With r²SCAN+rVV10, we obtain for the band of the symmetric C-H stretch of CH3 bonded to Si (3 modes per cell) at the reacting site before the step O-SiMe3* + Si2Cl6 → O-Si(SiCl3)Cl2* + SiMe3Cl (earlier: SiMe3(NMe2) binds at O-H and loses NMe2 as HNMe2; SiCl3 = trichlorosilyl) on SiO2(101) (α-cristobalite, 4.9 single silanols/nm²) (1.6 nm² cell) (remark: not checked against measurements) an infrared intensity (per cell, field normal to the surface) of 2.1 km/mol.